Calculated properties

## Cd3MnSe4 in P-43m, no. 215
r2SCAN+rVV10 shifted to the HSE06 gap results
direct absorption at 589 nm: 3.7 per μm
efficiency of an ideal solar cell 0.5 μm thick by direct absorption: 24.3 %

## O4Rb4Si in P-1, no. 2
r2SCAN+SOC results
valence spin splitting: 0.00 meV
valence spin splitting coefficient α: 0.00 eV Å
conduction spin splitting: 0.00 meV
conduction spin splitting coefficient α: 0.00 eV Å

## NiPt2Y3Zn3 in P-62m, no. 189
r2SCAN results
volume: 18.9 Å³/atom

## Ba3GeP4 in Pnma, no. 62
r2SCAN+rVV10 shifted to the HSE06 gap results
refractive index at 589 nm (along a): 3.96
refractive index at 589 nm (along b): 2.89
refractive index at 589 nm (along c): 3.38

## UO2Br2·3H2O in P21/c, no. 14
HSE06 results
computed least direct gap: 3.36 eV
computed band gap with spin-orbit coupling: 3.03 eV
computed least direct gap with spin-orbit coupling: 3.03 eV

## GeLi4O6Pd in C2, no. 5
r2SCAN results
electron density of states mass: 6.1 m_e
effective density of conduction states at 300 K: 3.8e+20 per cm³
distance to the next conduction band: 0.16 eV
hole mass: 4.0 m_e
hole density of states mass: 4.8 m_e
effective density of valence states at 300 K: 2.6e+20 per cm³

## CaNi2Zn4 in I4/mmm, no. 139
r2SCAN results
mean Bader basin volume (Ca): 12.3 Å³
mean Bader basin volume (Ni): 14.4 Å³
mean Bader basin volume (Zn): 15.1 Å³

## Se2Ti9 in Pbam, no. 55
r2SCAN results
log moment slope with log volume: 5.28
hydrostatic bulk modulus: 116 GPa

## BaCaSi4 in Pbam, no. 55
r2SCAN results
resistivity times mean free path along worst axis: 53.1 ×10⁻¹⁶ Ω m²

## CuMg2Pd6 in P42/mnm, no. 136
r2SCAN results
electrons per atom (filled shells, Pd 4d): 9.5
band centre from the Fermi level (filled shells, Pd 4d): -2.53 eV
electrons per atom (filled shells, Cu 3d): 9.8
band centre from the Fermi level (filled shells, Cu 3d): -2.24 eV

## K3O7P2Rb in C2221, no. 20
HSE06 results
computed band gap: 5.94 eV

## Y3AgZn8 in R3m
r2SCAN results
interband ε2 (3 eV): 12
interband ε2 (5 eV): 7.4

## Br8CdFe2Rb in C2/m, no. 12
HSE06 results
computed band gap: 0.67 eV

## FeO8SnSr4 in P4/mmm, no. 123
r2SCAN+U results
electrons per atom (filled shells, O 2p): 5.2
band centre from the Fermi level (filled shells, O 2p): -2.57 eV

## PoRb4Se in P4/mmm, no. 123
r2SCAN shifted to the HSE06 gap+SOC results
refractive index at 589 nm (across c): 2.11
refractive index at 589 nm (along c): 2.23

## Co3ZnZr2 in R-3m, no. 166
r2SCAN results
formation energy: -0.22 eV/atom

## BaCuO7P2 in P-1, no. 2
HSE06 results
computed least direct gap: 4.36 eV

## Cu2Hf3Zr in P4mm, no. 99
r2SCAN results
field gradient Vzz (Zr): -2.43 ×10²¹ V/m²
field gradient's asymmetry (Zr): 0.00
quadrupole coupling size (Zr): 10.3 MHz
highest NQR line (Zr): 3.10 MHz

## CeRbRhS3 in P21/m, no. 11
r2SCAN+rVV10 results
nearest neighbours (Rh–S): 2.34 Å
nearest neighbours (Ce–S): 2.72 Å
nearest neighbours (Rb–S): 3.34 Å

## BaIn6La2 in P6/mmm, no. 191
r2SCAN results
elastic constant (C11): 102 GPa
elastic constant (C12): 28.1 GPa
elastic constant (C13): 35.5 GPa
elastic constant (C33): 43.8 GPa
elastic constant (C44): 39.7 GPa

## MgO6Pb2Te in Fm-3m, no. 225
r2SCAN shifted to the HSE06 gap+SOC results
onset of direct absorption at 10 per μm: 4.44 eV
direct absorption at 589 nm: 0.00 per μm
efficiency of an ideal solar cell 0.5 μm thick by direct absorption: 0.0 %

## As6Hf4O24Sr in R-3, no. 148
r2SCAN results
bulk over shear modulus: 1.30
longitudinal sound speed: 4.58 km/s
transverse sound speed: 2.82 km/s
mean sound speed: 3.11 km/s
Debye temperature: 370 K
minimum lattice thermal conductivity: 0.90 W/(m K)

## P2S6Si in R3, no. 146
r2SCAN+rVV10 results
volume: 20.5 Å³/atom

## Ti4V2In3C3 in C2/c
r2SCAN results
electrons per atom (filled shells, In 5p): 2.3
band centre from the Fermi level (filled shells, In 5p): -3.24 eV
electrons per atom (filled shells, C 2p): 3.3
band centre from the Fermi level (filled shells, C 2p): -4.01 eV